Within ωB97M-V/SMD//B3LYP-D4, H₃PO₄-mediated Y–O bond scission in the Y₂O₃ model cluster YCl₂(H₂O)-OY(OH)₂(H₂O) in water (3 added explicit waters, c(etchant) = 1 mol/L, via initial addition of the new group to the metal) (remark: this method missed its lab check; the metal has fewer neighbors than in many solids, so may react far more easily than its film; the metal may hold too few waters; ωB97M-V's barriers on metals are below measured ones; forms with a further bridge, which can be much lower, were left out) is found to have a Gibbs free energy barrier at 25 °C (largest rise from the reactants or any preceding minimum) of 48.2 kJ mol⁻¹ and a common logarithm of the transition-state theory (TST) rate per bond per second in 1 molar etchant at 25 °C of 4.3.

Within PBE0-D3(BJ)/SMD//B3LYP-D4, Si–F bond cleavage in Si(OH)F₂-F by OH⁻ in aqueous solution (3 additional explicit water molecules, 1 M etchant, associative pathway, not the lowest path found) (remark: this method missed its lab check) is found to have a Gibbs free energy barrier at 25 °C (largest rise from the reactants or any preceding minimum) of 49.5 kJ mol⁻¹.

Within r²SCAN-D4/SMD//B3LYP-D4, acidic Zr–N hydrolysis of Zr(OH)₃-NH₂ (oxidized Zr nitride surface cluster) with H₃O⁺(aq) (hydrolytic pathway, 1 M etchant, 3 added explicit waters) (remark: this method missed its lab check; the metal has fewer neighbors than in many solids, so may react far more easily than its film; the metal may hold too few waters; ωB97M-V's barriers on metals are below measured ones) is found to have a Gibbs free energy barrier at 25 °C (largest rise from the reactants or any preceding minimum) of 49.0 kJ mol⁻¹ and a common logarithm of the transition-state theory (TST) rate per bond per second in 1 molar etchant at 25 °C of 4.2.

aqueous acid attack by H₃O⁺ on cluster-modeled SiCN (Si(OH)₃-N(CH₃)₂) with hydrolytic Si-N bond rupture (3 additional explicit water molecules, 1 M etchant, associative pathway, not the lowest path found) was studied in ωB97M-V/SMD//B3LYP-D4 (remark: this method missed its lab check; ωB97M-V's Si-N barriers are far below those from measured etch rates), where its Gibbs free energy barrier at 25 °C (largest rise from the reactants or any preceding minimum) equals 36.1 kJ mol⁻¹.

HCl attack in aqueous solution that breaks the Si–Si bond of the silicon model compound SiH₃-SiH₃ (direct mechanism with no adduct intermediate, 3 additional explicit waters, preformed etchant complex at 1 mol/L) was studied in PBE0-D3(BJ)/SMD//B3LYP-D4 (remark: this method missed its lab check), where its Gibbs free energy barrier at 25 °C (largest rise from the reactants or any preceding minimum) equals 131.6 kJ mol⁻¹ and its log10 of the per-bond transition state theory rate in s⁻¹ at 25 °C with 1 M preformed etchant complex equals -10.3.

Within ωB97M-V/SMD//B3LYP-D4, Si–Ge hydrolysis (cluster: Si(GeH₃)(OH)₂-GeH₃, model for: SiGe, reagent and solvent: water) (microsolvated by 3 additional waters, in pure water, associative channel) (remark: this method missed its lab check; ωB97M-V's barriers for Ge and SiGe are far above those from measured etch rates) is found to have a Gibbs free energy barrier at 25 °C (largest rise from the reactants or any preceding minimum) of 78.3 kJ mol⁻¹ and a log10 of the Eyring rate constant per bond (s⁻¹) in pure water at 25 °C of -0.9.

Within LC-ωPBE-D3(BJ)/SMD//B3LYP-D4, the aqueous cleavage of the Ge-Ge bond of Ge(OGeH3)3-GeH3 (a cluster model of germanium under its native oxide) by water (microsolvated by 3 additional waters, in pure water, associative channel) (remark: this method missed its lab check; ωB97M-V's barriers for Ge and SiGe are far above those from measured etch rates) is found to have a Gibbs free energy barrier at 25 °C (largest rise from the reactants or any preceding minimum) of 167.8 kJ mol⁻¹ and a log10 of the Eyring rate constant per bond (s⁻¹) in pure water at 25 °C of -16.6.

Si–O bond cleavage in Si(OSiH₃)₃-OH (a cluster model of SiO₂) by aqueous F⁻ in the presence of NH₄⁺ (associative mechanism, not the lowest pathway located, 3 additional explicit waters, preformed etchant complex at 1 mol/L) was studied in ωB97M-V/SMD//B3LYP-D4 (remark: this method missed its lab check), where its Gibbs free energy barrier at 25 °C (largest rise from the reactants or any preceding minimum) equals 69.4 kJ mol⁻¹.

Within r²SCAN-D4/SMD//B3LYP-D4, the aqueous cleavage of the Si-C bond of SiF3-CH3 (a cluster model of a low-k organosilicate) by HF (4 further explicit waters, etchant at 1 mol/L, associative path) (remark: this method missed its lab check) is found to have a Gibbs free energy barrier at 25 °C (largest rise from the reactants or any preceding minimum) of 124.6 kJ mol⁻¹ and a common logarithm of the transition-state theory (TST) rate per bond per second in 1 molar etchant at 25 °C of -9.0.

the aqueous cleavage of the B-N bond of B(NH2)(OH)-NHB(NH2)2 (a cluster model of boron nitride) by F⁻ (3 further explicit waters, etchant at 1 mol/L, associative path) was studied in LC-ωPBE-D3(BJ)/SMD//B3LYP-D4 (remark: this method missed its lab check), where its Gibbs free energy barrier at 25 °C (largest rise from the reactants or any preceding minimum) equals 102.8 kJ mol⁻¹ and its common logarithm of the transition-state theory (TST) rate per bond per second in 1 molar etchant at 25 °C equals -5.2.

Within ωB97M-V/SMD//B3LYP-D4, the aqueous cleavage of the Si-O bond of Si(OSi(OH)3)(OH)2-OSi(OH)3 (a cluster model of SiO2) by HF (associative pathway, 3 additional explicit waters, etchant concentration 1 mol/L) (remark: this method missed its lab check) is found to have a Gibbs free energy barrier at 25 °C (largest rise from the reactants or any preceding minimum) of 49.5 kJ mol⁻¹, a common logarithm of the transition-state theory (TST) rate per bond per second in 1 molar etchant at 25 °C of 4.1 and a log k2 (Eyring, per bond, k2 in M⁻¹ s⁻¹, 25 °C, infinite dilution) of 4.1.

Within r²SCAN-D4/SMD//B3LYP-D4, aqueous-phase acidic hydrolysis of the silicon–nitrogen bond by H₃O⁺ in silicon nitride modeled as the Si(NH₂)F₂-NHSiH₃ cluster (associative pathway, 3 additional explicit waters, etchant concentration 1 mol/L) (remark: this method missed its lab check; probably overstates the barrier, as another protonated group would leave first; ωB97M-V's Si-N barriers are far below those from measured etch rates) is found to have a Gibbs free energy barrier at 25 °C (largest rise from the reactants or any preceding minimum) of 39.0 kJ mol⁻¹ and a common logarithm of the transition-state theory (TST) rate per bond per second in 1 molar etchant at 25 °C of 6.0.

Within ωB97M-V/C-PCM//B3LYP-D4, In–O bond cleavage in In(OH)₂(H₂O)-OIn(OH)₂(H₂O) (a cluster model of In₂O₃) by Cl⁻ in aqueous solution (3 added explicit waters, c(etchant) = 1 mol/L, via initial addition of the new group to the metal) (remark: this method missed its lab check; the metal has fewer neighbors than in many solids, so may react far more easily than its film; the metal may hold too few waters; ωB97M-V's barriers on metals are below measured ones; forms with a further bridge, which can be much lower, were left out) is found to have a Gibbs free energy barrier at 25 °C (largest rise from the reactants or any preceding minimum) of 55.6 kJ mol⁻¹ and a common logarithm of the transition-state theory (TST) rate per bond per second in 1 molar etchant at 25 °C of 3.1.

the aqueous reaction Si(OSiH₃)₂(OH)-NHSiH₃ + H2O (Si-N bond cleavage, silicon oxynitride cluster model) (microsolvated by 3 additional waters, in pure water, associative channel, not the lowest located) was studied in PBE0-D3(BJ)/SMD//B3LYP-D4 (remark: this method missed its lab check; ωB97M-V's Si-N barriers are far below those from measured etch rates), where its Gibbs free energy barrier at 25 °C (largest rise from the reactants or any preceding minimum) equals 76.5 kJ mol⁻¹.

the aqueous cleavage of the Si-O bond of Si(OH)3-OSi(OH)3 (a cluster model of SiO2) by water (helped by NH4⁺) (3 additional explicit water molecules, 1 M etchant, associative pathway, not the lowest path found) was studied in ωB97M-V/C-PCM//B3LYP-D4 (remark: this method missed its lab check), where its Gibbs free energy barrier at 25 °C (largest rise from the reactants or any preceding minimum) equals 93.6 kJ mol⁻¹.

Within ωB97M-V/SMD//B3LYP-D4, the splitting of the silicon model compound Si(SiH₃)₂(OH)-SiH₃ at the Si-Si bond by H₃PO₄ in water (reactants plus 3 explicit H2O, etchant conc. 1 M, direct non-adduct route) (remark: this method missed its lab check) is found to have a Gibbs free energy barrier at 25 °C (largest rise from the reactants or any preceding minimum) of 121.2 kJ mol⁻¹, a common logarithm of the transition-state theory (TST) rate per bond per second in 1 molar etchant at 25 °C of -8.4 and a log k2 (Eyring, per bond, k2 in M⁻¹ s⁻¹, 25 °C, infinite dilution) of -8.4.

the aqueous reaction of HF with SiH(OH)₂–NHSiH₃ (a molecular model of silicon nitride) to cleave the Si–N linkage (associative pathway, 3 additional explicit waters, etchant concentration 1 mol/L) was studied in r²SCAN-D4/SMD//B3LYP-D4 (remark: this method missed its lab check; ωB97M-V's Si-N barriers are far below those from measured etch rates), where its Gibbs free energy barrier at 25 °C (largest rise from the reactants or any preceding minimum) equals 44.6 kJ mol⁻¹ and its common logarithm of the transition-state theory (TST) rate per bond per second in 1 molar etchant at 25 °C equals 5.0.

the wet-etch step in which aqueous NH₂OH, reacting through its O, breaks the Si-O bond of Si(OSiH₃)₂(OH)-OSiH₃ (cluster model for SiO₂) (3 additional explicit water molecules, 1 M etchant, associative pathway, not the lowest path found) was studied in r²SCAN-D4/SMD//B3LYP-D4 (remark: this method missed its lab check), where its Gibbs free energy barrier at 25 °C (largest rise from the reactants or any preceding minimum) equals 80.1 kJ mol⁻¹.

the aqueous cleavage of the Si-N bond of Si(NHSiH3)2(OH)-NHSiH3 (a cluster model of silicon nitride) by water (helped by H3PO4) (3 further explicit waters, etchant at 1 mol/L, associative path) was studied in LC-ωPBE-D3(BJ)/SMD//B3LYP-D4 (remark: this method missed its lab check; ωB97M-V's Si-N barriers are far below those from measured etch rates), where its Gibbs free energy barrier at 25 °C (largest rise from the reactants or any preceding minimum) equals 48.6 kJ mol⁻¹ and its common logarithm of the transition-state theory (TST) rate per bond per second in 1 molar etchant at 25 °C equals 4.3.

Within r²SCAN-D4/SMD//B3LYP-D4, the aqueous cleavage of the Si-O bond of Si(CH2Cl)(OH)2-OSiH3 (a cluster model of a low-k film or a silane's monolayer) by water (helped by H3PO4) (associative pathway, 3 additional explicit waters, etchant concentration 1 mol/L) (remark: this method missed its lab check) is found to have a Gibbs free energy barrier at 25 °C (largest rise from the reactants or any preceding minimum) of 76.6 kJ mol⁻¹ and a common logarithm of the transition-state theory (TST) rate per bond per second in 1 molar etchant at 25 °C of -0.6.

Si-O bond breaking by H₂PO₄⁻ in the water-solvated Si(CH₃)₃-OSiH₃ cluster model of a low-permittivity organosilicate (reactants plus 3 explicit H2O, etchant conc. 1 M, direct non-adduct route) was studied in LC-ωPBE-D3(BJ)/SMD//B3LYP-D4 (remark: this method missed its lab check), where its Gibbs free energy barrier at 25 °C (largest rise from the reactants or any preceding minimum) equals 119.5 kJ mol⁻¹ and its common logarithm of the transition-state theory (TST) rate per bond per second in 1 molar etchant at 25 °C equals -8.1.

Within r²SCAN-D4/SMD//B3LYP-D4, the cleavage of the Si–Si bond in the Si cluster model SiH₂(OH)-SiH₂SiH₃ by aqueous HF₂⁻ (associative pathway, 3 additional explicit waters, etchant concentration 1 mol/L) (remark: this method missed its lab check) is found to have a Gibbs free energy barrier at 25 °C (largest rise from the reactants or any preceding minimum) of 52.6 kJ mol⁻¹ and a common logarithm of the transition-state theory (TST) rate per bond per second in 1 molar etchant at 25 °C of 3.6.

Within ωB97M-V/C-PCM//B3LYP-D4, the aqueous cleavage of the Hf-O bond of Hf(OH)3-OTi(OH)3 (a cluster model of doped or mixed HfO2) by F⁻ (3 further explicit waters, etchant at 1 mol/L, a path on which the metal first binds the new group) (remark: this method missed its lab check; the metal has fewer neighbors than in many solids, so may react far more easily than its film; the metal may hold too few waters; ωB97M-V's barriers on metals are below measured ones; forms with a further bridge, which can be much lower, were left out) is found to have a Gibbs free energy barrier at 25 °C (largest rise from the reactants or any preceding minimum) of 74.1 kJ mol⁻¹ and a common logarithm of the transition-state theory (TST) rate per bond per second in 1 molar etchant at 25 °C of -0.2.

Within ωB97M-V/SMD//B3LYP-D4, the Si-O bond-breaking step in wet etching of Al silicate by aqueous HF plus H₃O⁺ (cluster model Si(OH)₃-OAl(OH)₂(H₂O)) (associative mechanism, not the lowest pathway located, 3 additional explicit waters, preformed etchant complex at 1 mol/L) (remark: this method missed its lab check; the metal has fewer neighbors than in many solids, so may react far more easily than its film; the metal may hold too few waters; forms with a further bridge, which can be much lower, were left out) is found to have a Gibbs free energy barrier at 25 °C (largest rise from the reactants or any preceding minimum) of 62.1 kJ mol⁻¹.

Within r²SCAN-D4/SMD//B3LYP-D4, the aqueous etch step in which water breaks the Si-O bond of Si(OH)₃-OGe(OH)₃ (cluster model for SiGe oxide) (microsolvated by 3 additional waters, in pure water, associative channel, not the lowest located) (remark: this method missed its lab check) is found to have a Gibbs free energy barrier at 25 °C (largest rise from the reactants or any preceding minimum) of 67.6 kJ mol⁻¹.

Within ωB97M-V/SMD//B3LYP-D4, the aqueous cleavage of the Si-Cl bond of Si(SiH3)3-Cl (a cluster model of silicon after a halogen's etch) by water (helped by NH4⁺) (reactants plus 3 explicit H2O, etchant conc. 1 M, direct non-adduct route) (remark: this method missed its lab check) is found to have a Gibbs free energy barrier at 25 °C (largest rise from the reactants or any preceding minimum) of 46.1 kJ mol⁻¹, a common logarithm of the transition-state theory (TST) rate per bond per second in 1 molar etchant at 25 °C of 4.7 and a log k2 (Eyring, per bond, k2 in M⁻¹ s⁻¹, 25 °C, infinite dilution) of 4.7.

the Si(OH)₃-SiH₃ + HO₂⁻ reaction in water (Si–Si bond oxidation, silicon cluster model) (3 additional explicit water molecules, 1 M etchant, stepwise oxidation) was studied in DLPNO-CCSD(T)/CBS//B3LYP-D4 plus ωB97M-V/SMD solvation (remark: this method missed its lab check), where its Gibbs free energy barrier at 25 °C (largest rise from the reactants or any preceding minimum) equals 27.8 kJ mol⁻¹ and its common logarithm of the transition-state theory (TST) rate per bond per second in 1 molar etchant at 25 °C equals 7.9.

the aqueous cleavage of the Si-N bond of Si(SiH3)2(NH2)-NHSiH3 (a cluster model of silicon-rich nitride) by acid hydrolysis with H3O⁺ (associative pathway, 3 additional explicit waters, etchant concentration 1 mol/L) was studied in r²SCAN-D4/SMD//B3LYP-D4 (remark: this method missed its lab check; ωB97M-V's Si-N barriers are far below those from measured etch rates), where its Gibbs free energy barrier at 25 °C (largest rise from the reactants or any preceding minimum) equals 19.1 kJ mol⁻¹ and its common logarithm of the transition-state theory (TST) rate per bond per second in 1 molar etchant at 25 °C equals 9.5.

HO₂⁻-mediated Si–H bond oxidation of the Si model cluster Si(SiH₃)₃–H in water (3 additional explicit water molecules, 1 M etchant, stepwise oxidation) was studied in LC-ωPBE-D3(BJ)/SMD//B3LYP-D4 (remark: this method missed its lab check), where its Gibbs free energy barrier at 25 °C (largest rise from the reactants or any preceding minimum) equals 115.6 kJ mol⁻¹ and its common logarithm of the transition-state theory (TST) rate per bond per second in 1 molar etchant at 25 °C equals -7.5.

the aqueous cleavage of the Si-O bond of Si(OH)3-OB(OH)2 (a cluster model of borosilicate glass) by water (helped by H3PO4) (3 further explicit waters, etchant at 1 mol/L, associative path) was studied in ωB97M-V/SMD//B3LYP-D4 (remark: this method missed its lab check), where its Gibbs free energy barrier at 25 °C (largest rise from the reactants or any preceding minimum) equals 71.7 kJ mol⁻¹, its common logarithm of the transition-state theory (TST) rate per bond per second in 1 molar etchant at 25 °C equals 0.2 and its log k2 (Eyring, per bond, k2 in M⁻¹ s⁻¹, 25 °C, infinite dilution) equals 0.2.

Within ωB97M-V/C-PCM//B3LYP-D4, the SiH₂(OH)-SiF₃ + HO₂⁻ reaction in water (Si–Si bond oxidation, silicon cluster model) (3 additional explicit water molecules, 1 M etchant, stepwise oxidation) (remark: this method missed its lab check) is found to have a Gibbs free energy barrier at 25 °C (largest rise from the reactants or any preceding minimum) of 37.8 kJ mol⁻¹ and a common logarithm of the transition-state theory (TST) rate per bond per second in 1 molar etchant at 25 °C of 6.2.

the aqueous cleavage of the Si-Ge bond of Si(GeH3)(OH)2-GeH3 (a cluster model of SiGe) by water (helped by F⁻) (3 further explicit waters, etchant at 1 mol/L, direct path with no adduct) was studied in ωB97M-V/C-PCM//B3LYP-D4 (remark: this method missed its lab check; ωB97M-V's barriers for Ge and SiGe are far above those from measured etch rates), where its Gibbs free energy barrier at 25 °C (largest rise from the reactants or any preceding minimum) equals 50.8 kJ mol⁻¹ and its common logarithm of the transition-state theory (TST) rate per bond per second in 1 molar etchant at 25 °C equals 3.9.